Calculated properties

Calculations on monoclinic In₈SnPb (C2/m) with r2SCAN yield an E_form of 0.0 eV atom⁻¹.
With r2SCAN+D3(BJ), we obtain for tetragonal Hf₃SiO₈ (I4̄2m) (remark: doubtful: it includes the strain energy of another functional's geometry) an E_form of -3.6 eV atom⁻¹.
With PET-OMAD-S (machine-learned potential), we obtain for MgCu6In (P-6m2) an E_form of 0.0 eV atom⁻¹.
With PET-OMAD-S (machine-learned potential), we obtain for monoclinic Sr₂ZnPbTe₄ (P2/m) an E_form of -0.9 eV atom⁻¹.
With r2SCAN, we obtain for La3LuS6 (P3m1) an E_form of -2.4 eV atom⁻¹.
With HSE06, we obtain for Nb4C3 (I4/mmm) (remark: doubtful: it includes the strain energy of another functional's geometry) an E_form of -0.7 eV atom⁻¹.
With TM, we obtain for tetragonal NbZn₂Al₃ (P4/mmm) (remark: doubtful: the cell isn't fully relaxed) an E_form of -0.1 eV atom⁻¹.
With HSE06, we obtain for tetragonal NaYW₂O₈ (I4̄) an E_form of -2.6 eV atom⁻¹.